dissociative electron ionisation of isolated RuI(CO)<sub>2</sub> (products: RuI(CO), CO⁺, 2 e⁻) by CCSD(T)//ωB97X-D3(BJ) (remark: not checked against measurements; a ground state's spin is unsure) => thermochemical onset at 0 K 16.08 eV
non-crystalline Si<sub>3</sub>N<sub>4</sub> with 4.3 surface NH<sub>2</sub> and 4.3 surface NH per square nanometer, bis(cyclopentadienyl)ruthenium adsorbed on a full inhibitor layer of acetic acid (bound by AcOH + NH2* → C2H3O2* + NH3; 4.3 per nm²), less one molecule per cell,, supercell area of 1.16 nm² by transition-state theory on rev-vdW-DF2//r2SCAN+rVV10 (remark: not checked against measurements; one patch of a glass that a learned potential made; the slab has a lower form; with estimated vibrations) => activation energy of non-dissociative desorption at 250 °C (Arrhenius) 0.57 eV, log10(k<sub>des</sub>/s⁻¹) for molecular desorption at 150 °C 9.5, log10(k<sub>des</sub>/s⁻¹) for molecular desorption at 250 °C 10.8, log10(k<sub>des</sub>/s⁻¹) for molecular desorption at 350 °C 11.7
the gas-phase dissociative ionization e⁻ + CHF2Br → CF2Br⁺ + H + 2 e⁻ by r2SCAN-D4//ωB97X-D3(BJ) => thermochemical onset at 0 K 12.45 eV
surface reaction SiH<sub>3</sub>SiHSiH<sub>3</sub>_ads → SiH<sub>3</sub>SiH_ads + SiH<sub>3</sub>_ads on CoSi<sub>2</sub>(111), Si termination by rev-vdW-DF2 (remark: this method missed its lab check; a bond is so stretched that an adsorbate may be little more than its pieces; the saddle has no imaginary mode on a rigid slab) => activation barrier relative to the adsorbed reactant 0.14 eV
Ru(acac)2 adsorbed on Ru/Si-terminated CsCl-type RuSi(110), acac: acetylacetonate by optB88-vdW//rev-vdW-DF2 (remark: the same calculation in rev-vdW-DF2 missed its lab check) => formation energy referenced to solid Ru and gas-phase CH<sub>4</sub>, H<sub>2</sub>O and H<sub>2</sub> 9.38 eV
gaseous SbF3, name: antimony trifluoride by PBE0-D3(BJ)//ωB97X-D3(BJ) (remark: not checked against measurements) => vertical ionization energy 12.22 eV, adiabatic ionization potential 11.90 eV, electron affinity (adiabatic) 1.05 eV, vertical detachment energy (VDE) of the anion 2.88 eV
HfO2 (space group Pca21), interstitial Ar by r2SCAN with HSE06 band edges (remark: the carriers may be the host's own; a lower state may be missing) => lowest stable charge state q -2 e
Mn + Hg system (two neutral atoms in free space), ΔE = E<sub>pair</sub> − ΣE_atom, lowest electronic state identified by scalar-relativistic PBE0 (remark: not checked against measurements) => interaction energy ΔE<sub>int</sub> at 1.3 Å 51.45 eV, interaction energy ΔE<sub>int</sub> at 1.4 Å 35.29 eV, interaction energy ΔE<sub>int</sub> at 1.5 Å 24.39 eV, interaction energy ΔE<sub>int</sub> at 1.6 Å 16.62 eV, interaction energy ΔE<sub>int</sub> at 1.8 Å 7.707 eV, interaction energy ΔE<sub>int</sub> at 2 Å 3.562 eV
third transition state in the aqueous cleavage of the Si-O bond of Si(OH)3-OSiH3 (a cluster model of SiO2) by water, 4 further explicit waters, in pure water, associative path; at this point: Si-O breaks by B3LYP-D4/C-PCM => Si–O_LG distance (LG: leaving group) 2.200 Å, magnitude of the imaginary wavenumber 127 1/cm
SiOCH model surface of methylated a-SiO<sub>2</sub> (2.8 Si-CH<sub>3</sub>/nm², 1.4 OH/nm²), reaction O-H* + MoCl5 → O-MoCl4* + HCl at a full inhibitor layer of (dimethylamino)trimethylsilane (bound by SiMe3(NMe2) + H* → SiC3H9* + C2H7N; 0.7 per nm²), supercell area of 1.45 nm² by HSE06-D3(BJ)//r2SCAN+rVV10 (remark: not checked against measurements; one patch of a glass that a learned potential made; the slab may have a lower form) => apparent barrier (transition state vs. separated reactants) 1.61 eV, activation energy from the adsorbed state 2.36 eV, inhibitor-induced shift in transition-state energy (inhibited minus uninhibited surface, each at its best site) 1.84 eV, ΔE, separated reactants → adsorbed products 0.59 eV, reaction energy to the fully separated products, referenced to the separated reactants 0.80 eV
gaseous HfEt(NMe2)⁺, doublet, rearranged, cation of: (dimethylamido)(ethyl)hafnium by ωB97X-D3(BJ) => shortest Hf–C distance 2.134 Å, distance between the hafnium and nitrogen atoms 1.938 Å
wurtzite Al<sub>0.75</sub>Sc<sub>0.25</sub>N carrying Zn on the cation sublattice at 4.17% site occupancy and O on the anion sublattice at 4.17% site occupancy, stress-free, single Al<sub>34</sub>Sc<sub>12</sub>Zn<sub>2</sub>N<sub>46</sub>O<sub>2</sub> special quasirandom structure, collective polarization reversal through the hexagonal-BN-like intermediate by r2SCAN (remark: not checked against measurements) => energy barrier for polarization reversal 142.3 meV per formula unit, energy of the polarization-reversed state with respect to the starting state, for a fixed dopant arrangement 9.9 meV per formula unit
Zr adatom on CrB-structured ZrSi(111) with mixed Si–Zr termination, unreconstructed, termination with the lowest surface energy by r2SCAN + transition-state theory with r2SCAN vibrations (remark: this method missed its lab check on pure metals' adatoms; uses lower magnetic states in which it wasn't relaxed; the path runs obliquely to this direction) => log10 of the defect diffusivity along [1-10] in cm²/s at 300 °C -9.0, base-10 logarithm of the surface mass-transport coefficient δD in cm³ s⁻¹ in the [1-10] direction at 100 °C, stoichiometric material -57.4, base-10 logarithm of the surface mass-transport coefficient δD in cm³ s⁻¹ in the [1-10] direction at 300 °C, stoichiometric material -40.8, base-10 logarithm of the surface mass-transport coefficient δD in cm³ s⁻¹ in the [1-10] direction at 400 °C, stoichiometric material -36.2
the reaction TiCpN* → TiN* + (Cp)* on N/Ti-terminated TiN(100) by optB88-vdW//rev-vdW-DF2 (remark: the same calculation in rev-vdW-DF2 missed its lab check) => activation barrier relative to the adsorbed reactant 1.55 eV
InGaZnO<sub>4</sub> in the amorphous phase, mean spectrum of 8 random O atoms, no defects, quench #5, broadening = 1 eV, energy calibrated to expt. ZnO peak by r2SCAN with half a core hole (remark: not checked against measurements; a learned potential made the glass) => O K-edge XANES peak height (absolute cross section, peak 1 of 2) 0.98 Mb, O K-edge absorption cross section at the 2nd of 2 peaks 1.01 Mb
the aqueous equilibrium [CoF5(H2O)]²⁻ + F⁻ ⇌ [CoF6]³⁻ + H2O by r2SCAN-D4/SMD//B3LYP-D4 with no outer waters (remark: the same calculation in ωB97M-V/SMD missed its lab check; the method's mean absolute error on like measurements is 8.8 log units; a species may have a lower form) => log K for binding at 25 °C 5.1